DFT results

With vdW-DF2, we obtain for PMe3 adsorbed on bare Cu(111) (undissociated, 1.14 molecules/nm²) a shortest P_ads–Cu_surf bond distance of 2.35 Å.